Simulation summary

Q: What does r²SCAN give for tetragonal BaNi$_2$P$_4$?
A: The real dielectric function ε$_1$(633 nm) is 4.9 and the Im(ε) at 633 nm is 13.

Q: What does r²SCAN give for monoclinic B$_4$Dy$_4$F$_2$O$_{11}$ (C2/c)?
A: The hole mass along the a-axis is 2.3 m_e, the m*$_h$,b is 9.6 m_e and the hole effective mass along the c axis is 30 m_e.

Q: What does r2SCAN+rVV10 give for orthorhombic BaBiPtSb (Cmcm)?
A: The mean ε2 over 800–2500 nm (interband only, no Drude term) is 24.

Q: What does r²SCAN give for hexagonal AuIn$_2$Mg$_6$ (P$\bar{6}$2m)?
A: The indium electric field gradient (V$_{zz}$) is 14.1 ×10²¹ V/m², the EFG asymmetry parameter η at the In site is 0.00, the In quadrupolar coupling magnitude is 264 MHz and the max. NQR freq. (In) is 44.0 MHz.